- Cu3NiO4 [Pmn2_1]: PBE+U lattice constant a 6.355 Å, lattice constant b 5.488 Å, lattice constant c 5.333 Å
- ordered Ta0.5Nb0.5N [Imm2], Imm2 configuration, 58% heteroatomic pairs: PBE lattice constant a 5.783 Å, lattice constant b 8.867 Å, lattice constant c 5.119 Å, density 11.46 g/cm³, mean distance to the nearest neighbour 2.232 Å
- simple cubic Bi, under 2 GPa: PBE lattice constant a 3.232 Å, density 10.28 g/cm³, mean distance to the nearest neighbour 3.232 Å, shortest distance from Bi to its first shell of neighbours 3.232 Å, longest distance from Bi to its first shell of neighbours 3.232 Å, change in volume -3.811 %; vs lab value: Bi (R-3m) at ambient pressure: density = 9.747 g/cm³ (at STP)
- BiBr3 [P6_322], -3% (0001) biaxial strain: r²SCAN+D3(BJ) lattice constant a 6.721 Å, lattice constant c 6.676 Å, density 5.705 g/cm³, mean distance to the nearest neighbour 2.856 Å, shortest distance from Bi to its first shell of neighbours 2.856 Å, longest distance from Bi to its first shell of neighbours 2.856 Å; vs lab value: unstrained BiBr3 (P21/c): density = 5720 kg/m³ (298 K)
- Ni2PAs [C2/m]: PBEsol lattice constant a 11.50 Å, lattice constant b 3.494 Å, lattice constant c 6.062 Å, density 7.114 g/cm³, mean distance to the nearest neighbour 2.293 Å, β of the conventional cell 121.1 °
- ordered GaTe0.5Se0.5 [R3m], +2.25% uniaxial strain parallel to [1-100]: PBE+D3(BJ) lattice constant a 4.001 Å, lattice constant c 24.13 Å, density 5.223 g/cm³, mean distance to the nearest neighbour 2.515 Å, shortest distance from Te to its first shell of neighbours 2.641 Å, longest distance from Te to its first shell of neighbours 2.651 Å
- Ge2ZrSnO6 [R3m], under 3 GPa: PBEsol lattice constant a 5.725 Å, lattice constant c 14.39 Å, density 5.502 g/cm³, mean distance to the nearest neighbour 1.996 Å, shortest distance from Sn to its first shell of neighbours 2.005 Å, longest distance from Sn to its first shell of neighbours 2.133 Å
- cubic LaFeO3 [Pm-3m]: PBE lattice constant a 3.880 Å, density 6.900 g/cm³, mean distance to the nearest neighbour 2.101 Å, shortest distance from O to its first shell of neighbours 1.940 Å, longest distance from O to its first shell of neighbours 1.940 Å; vs lab value: LaFeO3 (orthorhombic perovskite, Pbnm setting, Pnma): density = 6.656 g/cm³ (X-ray density)